DFT results

Formula  Symmetry  Method  Result
CsAlF4·2H2O  C2/c  r2SCAN shifted to the HSE06 gap  refractive index at 589 nm (along b) 1.43; refractive index at 589 nm (nearly perpendicular to the ab plane) 1.44; refractive index at 589 nm (at 10° from a) 1.45
lithium indium chromium chloride Li3In3CrCl8  C2/m, #12  r2SCAN+U shifted to the HSE06 gap  refractive index at 589 nm (at 46° from c) 2.09; refractive index at 589 nm (along b) 2.12; refractive index at 589 nm (at 15° from a) 2.12
calcium iron nitride Ca9Fe2N8  C2/m, #12  r2SCAN shifted to the HSE06 gap  refractive index at 589 nm (at 13° from c) 2.32; refractive index at 589 nm (at 34° from a) 2.65; refractive index at 589 nm (at 14° from b) 2.69
Aurivillius-phase Bi2La2O12Ti3  -  r2SCAN shifted to the HSE06 gap  refractive index at 589 nm (across c) 2.38; refractive index at 589 nm (along c) 2.35
strontium lead manganese chloride SrPb2MnCl8  P2/m, #10  r2SCAN+U+rVV10 shifted to the HSE06 gap  refractive index at 589 nm (at 21° from c) 1.93; refractive index at 589 nm (at 21° from a) 1.95; refractive index at 589 nm (along b) 1.96
NaTl3In2Cl6  C2/m  r2SCAN+rVV10 shifted to the HSE06 gap  refractive index at 589 nm (perpendicular to the bc plane) 2.32; refractive index at 589 nm (along c) 2.36; refractive index at 589 nm (along b) 2.57
CsCaZrF7  Cmcm  r2SCAN shifted to the HSE06 gap  refractive index at 589 nm (along a) 1.50; refractive index at 589 nm (along b) 1.50; refractive index at 589 nm (along c) 1.48
CsNaZnBr4  P21/m  r2SCAN+rVV10 shifted to the HSE06 gap  refractive index at 589 nm (along b) 1.77; refractive index at 589 nm (at 9° from a) 1.78; refractive index at 589 nm (nearly perpendicular to the ab plane) 1.79
strontium yttrium manganese oxide Sr2YMnO5  Cmc2_1, #36  r2SCAN+U shifted to the HSE06 gap  refractive index at 589 nm (along a) 1.97; refractive index at 589 nm (along b) 2.07; refractive index at 589 nm (along c) 1.97
lead tungsten oxide Pb3WO6  P2_1/c, #14  r2SCAN+rVV10 shifted to the HSE06 gap  refractive index at 589 nm (along b) 2.42; refractive index at 589 nm (at 33° from a) 2.44; refractive index at 589 nm (at 36° from c) 2.53
C2HgO6Sc  P-1, #2  r2SCAN shifted to the HSE06 gap  refractive index at 589 nm (at 38° from b) 1.84; refractive index at 589 nm (at 48° from a) 1.94; refractive index at 589 nm (at 42° from a) 2.19
potassium strontium technetium oxide K3Sr2TcO6  C2/m, #12  r2SCAN shifted to the HSE06 gap  refractive index at 589 nm (along b) 0.37; refractive index at 589 nm (at 19° from a) 1.81; refractive index at 589 nm (at 38° from c) 1.98
AtHYb  P4/nmm, #129  r2SCAN shifted to the HSE06 gap+SOC  refractive index at 589 nm (across c) 3.11; refractive index at 589 nm (along c) 2.90
Be2GeO7Pm2  P-42_1m, #113  r2SCAN shifted to the HSE06 gap  refractive index at 589 nm (across c) 1.88; refractive index at 589 nm (along c) 1.85
calcium technetium oxide CaTcO4  I4_1/a, #88  r2SCAN shifted to the HSE06 gap  refractive index at 589 nm (across c) 2.11; refractive index at 589 nm (along c) 2.17
Sr3Cu2Sc2O5Se2  I4/mmm  r2SCAN shifted to the HSE06 gap  refractive index at 589 nm (across c) 2.40; refractive index at 589 nm (along c) 2.35
indium aluminum vanadium chloride InAlVCl6  P-31c, #163  r2SCAN+U+rVV10 shifted to the HSE06 gap  refractive index at 589 nm (across c) 1.89; refractive index at 589 nm (along c) 1.91
cesium lanthanum bismuth selenide Cs3LaBi2Se6  C2/m, #12  r2SCAN shifted to the HSE06 gap+SOC  refractive index at 589 nm (perpendicular to the ab plane) 3.08; refractive index at 589 nm (along b) 3.63; refractive index at 589 nm (along a) 3.64
C30H28B2N2O4  P-1, #2  r2SCAN+rVV10 shifted to the HSE06 gap  refractive index at 589 nm (at 30° from a) 1.74; refractive index at 589 nm (at 37° from c) 1.82; refractive index at 589 nm (at 54° from b) 2.11
C17H18O  P-1  r2SCAN+rVV10 shifted to the HSE06 gap  refractive index at 589 nm (at 47° from c) 1.61; refractive index at 589 nm (at 4° from a) 1.84; refractive index at 589 nm (at 43° from b) 1.97
MgGaVO4  P41  r2SCAN+U shifted to the HSE06 gap  refractive index at 589 nm (across c) 1.93; refractive index at 589 nm (along c) 2.00
Ag2InBS4  I-4  r2SCAN shifted to the HSE06 gap  refractive index at 589 nm (across c) 2.75; refractive index at 589 nm (along c) 2.73
cadmium iron chloride CdFeCl14  P1, #1  r2SCAN+rVV10 shifted to the HSE06 gap  refractive index at 589 nm (at 42° from b) 1.21; refractive index at 589 nm (at 25° from a) 1.89; refractive index at 589 nm (at 45° from c) 2.20
BaBi2S4  P-6  r2SCAN+rVV10 shifted to the HSE06 gap  refractive index at 589 nm (across c) 3.38; refractive index at 589 nm (along c) 3.81
Ba4CO9Tl2  Cm, #8  r2SCAN shifted to the HSE06 gap  refractive index at 589 nm (nearly perpendicular to the ab plane) 2.01; refractive index at 589 nm (at 3° from a) 2.04; refractive index at 589 nm (along b) 2.07
gadolinium bismuth oxide GdBiO3  Cm, #8  r2SCAN shifted to the HSE06 gap  refractive index at 589 nm (along a) 2.12; refractive index at 589 nm (perpendicular to the ab plane) 2.16; refractive index at 589 nm (along b) 2.17
bismuth copper vanadium oxide BiCu2VO6  P-1, #2  r2SCAN shifted to the HSE06 gap  refractive index at 589 nm (at 39° from b) 2.17; refractive index at 589 nm (at 29° from c) 2.32; refractive index at 589 nm (along a) 2.36
barium zinc zirconium telluride Ba2ZnZrTe5  Cmc2_1, #36  r2SCAN+rVV10 shifted to the HSE06 gap  refractive index at 589 nm (along a) 4.02; refractive index at 589 nm (along b) 4.29; refractive index at 589 nm (along c) 3.70
Br2ClPZn3  Pm, #6  r2SCAN+rVV10 shifted to the HSE06 gap  refractive index at 589 nm (at 17° from a) 2.17; refractive index at 589 nm (at 16° from c) 2.19; refractive index at 589 nm (along b) 2.22
lead thulium indium chloride PbTmInCl6  P-31c, #163  r2SCAN+rVV10 shifted to the HSE06 gap  refractive index at 589 nm (across c) 1.98; refractive index at 589 nm (along c) 1.93
sodium lead neptunium sulfide Na2Pb3NpS6  C2/m, #12  r2SCAN+rVV10 shifted to the HSE06 gap  refractive index at 589 nm (at 12° from a) 2.86; refractive index at 589 nm (along b) 2.91; refractive index at 589 nm (at 31° from c) 3.07
BaPdCr2O8  P-3  r2SCAN shifted to the HSE06 gap  refractive index at 589 nm (across c) 2.60; refractive index at 589 nm (along c) 2.41